La$_{3}$Au$_{3}$BiSbPH$_{3}$ (R3) was studied in r²SCAN, where its electron effective mass m* equals 0.36 m0.

Within HSE, CdYAsSe (R3m) is found to have an electron effective mass m* of 0.19 m0.

Ca2BeSbBi (Cmc21) was studied in r²SCAN, where its electron effective mass m* equals 0.38 m0.

Within rVV10, HfZrTiTeO$_{5}$ (P1) is found to have an electron effective mass m* of 2.53 m0.

Ba$_{2}$SH$_{2}$ (I4/mmm) was studied in LDA, where its electron effective mass m* equals 0.50 m0.

Within LDA, LaFClI (R3m) (remark: doubtful) is found to have an electron effective mass m* of 3.62 m0.

Ga$_{5}$P$_{4}$Sb (Cm) was studied in r²SCAN, where its electron effective mass m* equals 0.26 m0.

BiGeSbSe$_{4}$ (R3m) was studied in r²SCAN, where its electron effective mass m* equals 0.94 m0.

LiZrRhGe (F-43m) was studied in WC (remark: doubtful), where its electron effective mass m* equals 4.84 m0.

In$_{3}$BiSb$_{4}$O$_{12}$ (P1) was studied in r²SCAN, where its electron effective mass m* equals 1.29 m0.

Within r²SCAN, In$_{3}$Al$_{2}$P$_{2}$As$_{3}$ (Imm2) is found to have an electron effective mass m* of 0.09 m0.

NaAlPoTe (Ima2) was studied in vdW-DF-C09, where its electron effective mass m* equals 0.26 m0.